DFT results

When Ba6Sr5Ca [Immm] is calculated with DFT (r2SCAN), the net spin moment is 0.0 μB per atom.

We ran DFT (r2SCAN) on Ga4Ag2Ca [C2/m, #12] and found that its minimum Ga–Ga interatomic distance is 2.59 Å, its minimum Ag–Ga interatomic distance is 2.66 Å and its minimum Ca–Ga interatomic distance is 3.12 Å.

We ran r2SCAN+U on Ag3Mn4ZrO12 [Im-3] and found that its average net Bader charge per Ag atom is 0.97 e, its average net Bader charge per Mn atom is 1.94 e, its average net Bader charge per Zr atom is 2.65 e and its average net Bader charge per O atom is -1.11 e.

We ran DFT (r2SCAN) on Y2HfRh3 [P-3m1] and found that its imaginary part of the interband dielectric function at 0.5 eV is 73, its imaginary part of the interband dielectric function at 0.75 eV is 34, its imaginary part of the interband dielectric function at 1 eV is 24, its imaginary part of the interband dielectric function at 1.25 eV is 18, its imaginary part of the interband dielectric function at 1.5 eV is 14 and its imaginary part of the interband dielectric function at 2 eV is 11.